Computed values

Task: estimate the WC result for the (11-20) surface of CsGeBiBr6 (P312) (thickness t = 14.5 Å).
Answer: E_vac − E_CBM 3.7 eV

Task: estimate the hybrid DFT (HSE06) result for the (100) surface of Na4GaI5 (C2/m) (13.1 Å film).
Answer: E_vac − E_CBM 2.0 eV

Task: estimate the DFT (r2SCAN) result for Pd on the Cu site in orthorhombic SrCuO2 (1 out of 8).
Answer: density of states N(E) averaged over approximately E_F ± 0.4 eV 0.175 states/eV per atom

Task: estimate the hybrid DFT (HSE06) result for the (100) surface of Al2BP2As (I-4m2) (thickness t = 7.3 Å).
Answer: E_vac − E_CBM 4.6 eV

Q: What does DFT (r2SCAN) give for a neutral S vacancy (next to 1 Mo and 2 Ta) in Ta2MoVS8 (Pmm2) (24-atom cell)?
A: The density of states N(E) averaged over approximately E_F ± 0.4 eV is 0.311 states/eV per atom, the spin polarization near E_F is -20.43 %, the total spin magnetic moment of the cell is 4.863 Bohr magnetons and the largest single-site spin moment (m_max) is 1.304 Bohr magnetons.

Task: estimate the hybrid DFT (HSE06) result for Cu2SnSiF12 (P-1).
Answer: largest single-site spin moment (m_max) 0.876 Bohr magnetons and alloy formation enthalpy from the P-1 parent compounds CuSiF6 and CuSnF6 10.99 meV atom⁻¹

Task: estimate the DFT (PBEsol) result for HfTa2Nb2C5 (C2/m).
Answer: density of states N(E) averaged over approximately E_F ± 0.4 eV 0.313 states/eV per atom

Q: What does DFT (r2SCAN) give for the (100) surface of Ti-Ni-Sn compound Ti2Ni2Sn (P4_2/mnm) (thickness t = 10.1 Å)?
A: The electron work function is 3.8 eV.

Q: What does hybrid DFT (HSE06) give for praseodymium cuprate (Pr2CuO4) (I4/mmm)?
A: The calculated bandgap energy is 0.0 eV.

Task: estimate the DFT (r2SCAN) result for the Sc-Cu-Ag compound Sc4CuAg5 (Cmmm).
Answer: formation energy -0.3 eV/atom

Q: What does DFT (PBEsol) give for a neutral Cu-on-Lu antisite defect in lutetium copper oxide (LuCu2O4) (I4_1/a) (supercell size: 28 atoms, reference: pure elements) (remark: doubtful)?
A: The formation energy E_f is 8.8 eV.

Task: estimate the DFT (r2SCAN) result for the (100) surface of lead(IV) oxide (PbO2) (C2/m) (thickness t = 7.8 Å).
Answer: ionization potential 7.8 eV

Q: What does DFT (r2SCAN) give for EuCuOSe (P4/nmm)?
A: The density of states N(E) averaged over approximately E_F ± 0.4 eV is 0.697 states/eV per atom, the spin polarization near E_F is 68.45 % and the largest single-site spin moment (m_max) is 6.058 Bohr magnetons.

Task: estimate the DFT (r2SCAN) result for strontium indium aluminum germanide (SrInAlGe2) (P3m1).
Answer: density of states N(E) averaged over approximately E_F ± 0.2 eV 0.073 states/eV per atom

Task: estimate the hybrid DFT (HSE06) result for Ag on the Ni site in Ni-Cu-In compound Ni4CuIn (F-43m) (1 out of 16) (remark: not the ground state; doubtful).
Answer: energy of substitution 0.9 eV

Task: estimate the r²SCAN+D3(BJ)+SOC result for Sc2Pd2Ge (C2/c) (remark: doubtful: it includes the strain energy of another functional's geometry).
Answer: formation energy -0.9 eV/atom

Task: estimate the DFT (r2SCAN) result for ScAsTe (Pnma).
Answer: formation energy -1.1 eV/atom

Task: estimate the hybrid DFT (HSE06) result for nickel indium carbide (Ni6In2C) (Fm-3m) (remark: doubtful: it includes the strain energy of another functional's geometry).
Answer: formation energy -0.1 eV/atom

Task: estimate the DFT (r2SCAN) result for the (11-20) surface of Sr2AuN (R-3m) (5.7 Å film).
Answer: E_vac − E_CBM 2.7 eV

Task: estimate the BEEF-vdW result for Hg on the Al site in delta-lithium metaaluminate (1 out of 10).
Answer: energy of substitution 10.2 eV

Task: estimate the DFT (LDA) result for the (10-10) surface of FeCoNi2 (P-3m1) (8.5 Å film).
Answer: magnetic moment per atom 1.4 μB per atom

Q: What does DFT (LDA) give for Mo2As2P (Cm)?
A: The density of states N(E) averaged over approximately E_F ± 0.4 eV is 0.430 states/eV per atom.

Task: estimate the hybrid DFT (HSE06) result for a neutral Ir vacancy in Ir-Al compound IrAl5 (I4/mcm) (simulation box of 48 atoms).
Answer: density of states N(E) averaged over approximately E_F ± 0.4 eV 0.253 states/eV per atom

Q: What does r²SCAN+rVV10 give for CaH2PbO2Br2 (Cm)?
A: The m_h* (harmonic average over directions) is 1.661 m0.